DFT results

Calculations on an In atom (bonded to 4 O and 1 H; to 5 O without the defect; 1.96 Å from the defect) at interstitial H (charge -1; as H on metal; nearest metals Zn at 1.7 Å, In at 2.0 Å, Zn at 2.7 Å, In at 2.8 Å and In at 3.2 Å) in a-InZnO (In:Zn = 2:1) with r2SCAN meta-GGA (remark: such values missed their lab check, which had only other elements; a learned potential made the glass; usually not the lowest form at this charge) yield a quadrupole coupling C_Q of ¹¹⁵In of -213 MHz and a field-gradient asymmetry η of 0.17.

Calculations on wurtzite Al0.75Sc0.25N doped with 16.7% Ga on the cation sites ((0001) film biaxially strained by -1%, one Al28Sc12Ga8N48 SQS, P reversal in 48 f.u., lowest path found, path unconstrained) with DFT-LDA (remark: not checked against measurements) yield a switching barrier of 88.6 meV per formula unit.

Calculations on the reaction 1/2 H2(g) → H(surface) on H adsorbed on clean Ir(100), coverage 10.2 nm⁻² (surface area of 1.18 nm² per cell) with rev-vdW-DF2//r2SCAN+rVV10 (remark: r2SCAN+rVV10 missed its lab check) yield a mean reaction energy (from zero up to this coverage) of -0.66 eV and a mean reaction energy (from 6.8 per nm² up to this coverage) of -0.70 eV.

With B3LYP-D4/C-PCM with no outer waters, we obtain for aqueous [SnF(H2O)3]⁺ (distorted seesaw, singlet) a bond length from Sn to F of 2.040 Å, a shortest bond length from Sn to water of 2.349 Å and a longest bond length from Sn to water of 2.474 Å.

With r2SCAN with HSE06 band edges + a polaron self-interaction correction, we obtain for In incorporated on the Hf sublattice in monoclinic HfO2 (at the chemical-potential limit giving the lowest formation energy, Δμ(In) = -2.98 eV, Δμ(Hf) = -9.21 eV (elemental references)) (remark: not checked against measurements) a formation energy with Fermi level at valence band top (charge 0) of 2.05 eV.

With DFT (PBEsol), we obtain for Ni incorporated on the Mg sublattice in MgO in Fm-3m (q = +2) an on-site force constant of Ni (in any direction) of 28.8 eV/Å².

With r2SCAN+rVV10//rev-vdW-DF2, we obtain for the AlH(CH3)2I + ScI2 → Al(CH3)2I + ScHI2 reaction with all species adsorbed on Al/Sc-terminated Al3Sc(111) (remark: the same calculation in rev-vdW-DF2 missed its lab check; the barrier may be too low, as DFT didn't follow the whole path; a lower minimum lies just before the saddle; the top lies below the separated reactants or products) an activation barrier from the separately adsorbed reactants of -0.17 eV.

With r2SCAN meta-GGA, we obtain for F migration by the interstitial mechanism in Ti2N in P42/mnm (at the highest saddle for diffusion along [001], F next to 4 Ti and 4 N) a shortest F-Ti distance of 2.08 Å, a shortest F-N distance of 2.58 Å, a distance of F from the nearest ideal Ti site of 1.93 Å and a length of F's hop of 1.51 Å.

With harmonic transition-state theory on RPBE//rev-vdW-DF2, we obtain for the reaction ZrCl2* + H* → ZrCl* + HCl* on Si-terminated ZrSi2(021) (axes c < a < b) a log10 of the forward rate constant in s⁻¹ (200 °C, per site at unit coverages) of -5.9, a log10 of the forward rate constant in s⁻¹ (300 °C, per site at unit coverages) of -2.3, a log10 of the forward rate constant in s⁻¹ (400 °C, per site at unit coverages) of 0.2 and a log10 of the backward rate constant in s⁻¹ (300 °C, per site at unit coverages) of 13.1.

With rev-vdW-DF2, we obtain for MoF adsorbed on F-precovered Mo(110) with 10.7 F atoms per nm² (in-plane cell area 1.12 nm²) (remark: the layer rearranges into a higher form than its reference, and a lower one may exist; the layer has a lower arrangement that the search missed) a shortest bond from adsorbate Mo to surface Mo of 2.43 Å and a Mo-F bond length within the adsorbate of 1.89 Å.

With DD-PBE0 on HSE06 geometries, we obtain for a substitutional Ag atom in diamond cubic Si (charge 0, spin 1/2, about Cs symmetry, nucleus: Ag with 4 Si at 2.45 to 2.48 Å, part of the defect, 2.47 Å from the atom with the most spin) (remark: not the lowest state that a search found; not HSE06's ground state; may be spin-contaminated; sensitive to the k-mesh) a net spin on the atom (in its Voronoi cell) of 0.148 electrons.

With r2SCAN meta-GGA, we obtain for an O vacancy (charge +1; the missing O was bonded to 1 In and 2 Ga; nearest metals Ga at 1.8 Å, Ga at 1.9 Å, In at 2.0 Å, Ga at 3.0 Å and Ga at 3.3 Å) in a-InGaO (In:Ga = 1:2) (remark: not checked against measurements; a learned potential made the glass; this form is never the stable one in HSE06) a standard deviation of the whole ESR pattern from In, Ga and H hyperfine splittings of 117.0 mT, a standard deviation of the whole ESR pattern from In, Ga and H hyperfine splittings (without the nucleus that adds most) of 79.7 mT and a participation ratio of the spin (as a share of a cell of about 180 atoms) of 0.050.

Calculations on an O atom (bonded to 3 Al at 1.79 to 1.90 Å; 3.4 Å from the defect's centre; 3.8 Å into the amorphous Al2O3 from the interface) at an O vacancy (charge +2; 4.4 Å into the amorphous Al2O3 from the interface) in a stack of amorphous Al2O3 on amorphous SiO2 with r2SCAN ΔSCF on HSE06 geometries (remark: atoms' shifts narrowly missed their lab check; one small model of the interface; includes a wider rearrangement of the stack) yield a core-level O 1s binding-energy shift (relative to the mean line inside the amorphous Al2O3 without the defect) of 1.18 eV.

Calculations on an In atom (bonded to 6 O; 3.96 Å from the defect) at interstitial H (charge -1; as a hydroxyl; nearest metals Zn at 2.3 Å, Zn at 2.3 Å, In at 2.5 Å, Zn at 2.6 Å and Zn at 2.6 Å) in amorphous In-Zn oxide (In:Zn = 1:5) with LAK on r2SCAN geometries (remark: such values missed their lab check, which had only other elements; a learned potential made the glass; it may ionize in a larger cell; metals trap two of the electrons, and in HSE06 such forms are almost never as stable as charge +1; includes a lasting rearrangement of the glass) yield a quadrupole coupling C_Q of ¹¹⁵In of 202 MHz.

With r2SCAN meta-GGA, we obtain for an O atom (bonded to 1 Ga and 2 Zn; 2.56 Å from the defect) at an O vacancy (charge +2; the missing O was bonded to 1 Ga and 2 Zn; nearest metals Zn at 2.2 Å, Ga at 2.3 Å, Zn at 2.5 Å, Zn at 3.1 Å and Ga at 3.7 Å) in underdense amorphous InGaZnO4 of density 5.53 g/cm³ (remark: not checked against measurements; a learned potential made the glass; without the cell's charged background, about 0.2 eV higher per unit of positive charge; with the core hole its sign may differ) an initial-state O 1s binding-energy shift (relative to its element's mean in the defect-free film) of -0.33 eV and an initial-state O 1s binding-energy shift (relative to the same atom without the defect) of 0.27 eV.

Calculations on the gas-phase reaction Zr(nBu)Cl3 → ZrHCl3 + C4H8 (C4H8: 1-butene) with PBE0-D3(BJ) yield a magnitude of the transition state's imaginary frequency of 130 cm-1, a C-H distance in the transition state (breaking bond) of 1.935 Å, a Zr-C distance in the transition state (breaking bond) of 2.520 Å and a Zr-H distance in the transition state (forming bond) of 1.840 Å.